## orthorhombic Au$_{3}$PdCa$_{4}$ [Pmm2, No. 25]
r2SCAN results
real part ε$_{1}$ of the complex permittivity for 633 nm light: -4.4
imaginary relative permittivity (2nk) at 633 nm: 12

## monoclinic CuTe [C2/m, No. 12]
r2SCAN results
real part ε$_{1}$ of the complex permittivity for 633 nm light: -3.1
imaginary relative permittivity (2nk) at 633 nm: 4.7

## tetragonal Pd$_{3}$NbHf$_{4}$ [P4/mmm, No. 123]
r2SCAN results
real part ε$_{1}$ of the complex permittivity for 633 nm light: -9.8
imaginary relative permittivity (2nk) at 633 nm: 11

## tetragonal Al$_{4}$GaPd$_{3}$Ca$_{2}$ [P-4m2, No. 115]
r2SCAN results
real part ε$_{1}$ of the complex permittivity for 633 nm light: -13
imaginary relative permittivity (2nk) at 633 nm: 12

## LiFeAs [P4/nmm]
r2SCAN results
real part ε$_{1}$ of the complex permittivity for 633 nm light: 7.1
imaginary relative permittivity (2nk) at 633 nm: 17

## tetragonal Ta$_{2}$S$_{8}$At [I422, No. 97]
r2SCAN+rVV10 results
real part ε$_{1}$ of the complex permittivity for 633 nm light: 12
imaginary relative permittivity (2nk) at 633 nm: 3.0

## monoclinic ordered IrGe$_{0.5}$Si$_{0.5}$ [P2$_{1}$/c, No. 14]
r2SCAN results
real part ε$_{1}$ of the complex permittivity for 633 nm light: 12
imaginary relative permittivity (2nk) at 633 nm: 9.1

## TaFeRu2 [P4/mmm]
r2SCAN results
real part ε$_{1}$ of the complex permittivity for 633 nm light: 16
imaginary relative permittivity (2nk) at 633 nm: 39

## monoclinic InCu$_{2}$Mg$_{8}$ [C2/m, No. 12]
r2SCAN results
real part ε$_{1}$ of the complex permittivity for 633 nm light: -27
imaginary relative permittivity (2nk) at 633 nm: 15

## monoclinic La$_{4}$AsTe$_{2}$Se [P2/m, No. 10]
r2SCAN+rVV10 results
real part ε$_{1}$ of the complex permittivity for 633 nm light: 3.0
imaginary relative permittivity (2nk) at 633 nm: 2.2

## BaIr6Ga12 [R-3m]
r2SCAN results
real part ε$_{1}$ of the complex permittivity for 633 nm light: 7.9
imaginary relative permittivity (2nk) at 633 nm: 16

## Ca5In4Ga [P4/mmm]
r2SCAN results
real part ε$_{1}$ of the complex permittivity for 633 nm light: -12
imaginary relative permittivity (2nk) at 633 nm: 12

## Zr3SnN [Cmcm]
r2SCAN results
real part ε$_{1}$ of the complex permittivity for 633 nm light: 1.1
imaginary relative permittivity (2nk) at 633 nm: 16

## LaAu4Ga2Al [R-3m]
r2SCAN results
real part ε$_{1}$ of the complex permittivity for 633 nm light: -9.1
imaginary relative permittivity (2nk) at 633 nm: 20

## ScPd2ZnAl2 [P-3m1]
r2SCAN results
real part ε$_{1}$ of the complex permittivity for 633 nm light: -9.1
imaginary relative permittivity (2nk) at 633 nm: 14

## monoclinic Ir$_{3}$Rh$_{2}$Mo$_{4}$ [C2/m, No. 12]
r2SCAN results
real part ε$_{1}$ of the complex permittivity for 633 nm light: -5.4
imaginary relative permittivity (2nk) at 633 nm: 42

## cubic Nb$_{3}$SrBa$_{4}$O$_{12}$ [Im-3m, No. 229]
r2SCAN results
real part ε$_{1}$ of the complex permittivity for 633 nm light: 3.9
imaginary relative permittivity (2nk) at 633 nm: 0.05

## orthorhombic SnWTa$_{14}$ [Cmmm, No. 65]
r2SCAN results
real part ε$_{1}$ of the complex permittivity for 633 nm light: -3.0
imaginary relative permittivity (2nk) at 633 nm: 17

## hexagonal SrGe$_{2}$ [P6$_{3}$mc, No. 186]
r2SCAN results
real part ε$_{1}$ of the complex permittivity for 633 nm light: 18
imaginary relative permittivity (2nk) at 633 nm: 14

## CeAcVN4 [Cmcm]
r2SCAN results
real part ε$_{1}$ of the complex permittivity for 633 nm light: 9.7
imaginary relative permittivity (2nk) at 633 nm: 12

## tetragonal Pd$_{9}$Nb$_{2}$Y [I4/mmm, No. 139]
r2SCAN results
real part ε$_{1}$ of the complex permittivity for 633 nm light: 13
imaginary relative permittivity (2nk) at 633 nm: 27

## tetragonal GaAg$_{9}$Mg$_{2}$ [P4/mmm, No. 123]
r2SCAN results
real part ε$_{1}$ of the complex permittivity for 633 nm light: -15
imaginary relative permittivity (2nk) at 633 nm: 4.2

## hexagonal Al$_{3}$Pd$_{2}$Mg [P6/mmm, No. 191]
r2SCAN results
real part ε$_{1}$ of the complex permittivity for 633 nm light: -17
imaginary relative permittivity (2nk) at 633 nm: 17

## orthorhombic NiNdSi$_{2}$ [Cmcm, No. 63]
r2SCAN results
real part ε$_{1}$ of the complex permittivity for 633 nm light: 2.9
imaginary relative permittivity (2nk) at 633 nm: 18